First-principles data

Calculations on the neutral germanium vacancy (VGe) (site 7 of 11) in monoclinic CGe11Si4 [No. 6] (32-atom simulation cell) with GFN1-xTB (tight binding) yield a N(E) within ~0.4 eV of EF of 0.234 states/eV per atom.
Calculations on the neutral nitrogen vacancy (VN) (site 3 of 3) in orthorhombic hafnium zirconium titanium nitride (HfZrTiN3) [No. 44] (30-atom simulation cell) with DFT (PBEsol) yield a N(E) within ~0.4 eV of EF of 0.387 states/eV per atom.
With DFT (PBEsol), we obtain for a phosphorus atom occupying a carbon lattice site (PC) (site 5 of 5) in tetragonal hafnium niobium carbide (Hf5Nb3C8) [No. 123] (12.5% P substitution) a N(E) within ~0.4 eV of EF of 0.275 states/eV per atom.
Calculations on a neutral F interstitial in Mo3ReS7Te [P3m1] (36-atom cell) with DFT (r2SCAN) yield a N(E) within ~0.4 eV of EF of 0.127 states/eV per atom.